Formula  Space group  Case  Method  Result  expt.
calcium orthogermanate  P2_1/c  at 300 K  DFT-r2SCAN  lattice thermal conductivity (a) 2.0 W/(m K); lattice thermal conductivity (b) 2.5 W/(m K); lattice thermal conductivity (c) 2.1 W/(m K)  Ca2GeO4 (cunyite, Pnma): thermal conductivity 0.03 W/(cm K), or 3 W/(m K) (298 K, Cr4+-doped laser crystal)
sodium neodymium ruthenium oxide (NaNd2RuO6)  P2_1/c  -  r2SCAN and HSE06  highest polar longitudinal frequency 694 cm-1  -